Calculated properties

deposition of solid W by WO2Cl2(g) + 2 NH3(g) → W(s) + N2(g) + 2 HCl(g) + 2 H2O(g); CCSD(T) with measured sublimation enthalpies; reaction enthalpy ΔH at T = 298 K 1.40 eV